DFT results

KLiAl2I8 (P-3) was studied in r2SCAN+rVV10, where its ⟨V_Bader⟩(K) equals 27.7 Å3, its ⟨V_Bader⟩(Li) equals 4.2 Å3, its ⟨V_Bader⟩(Al) equals 6.8 Å3 and its ⟨V_Bader⟩(I) equals 52.1 Å3.